compound	system	functional	remark	log10 of the fraction of gas-phase collisions with the surface that lead to reaction at 300 °C
reaction Ru(cymene)(chd)* → Ru(chd)* + cymene* on Ru(10-11)	chd: 1,3-cyclohexadiene, cymene: p-cymene	harmonic transition-state theory on RPBE//rev-vdW-DF2	the program warned about an electronic state; the path may rise further; only an estimate, as no saddle converged	-21.5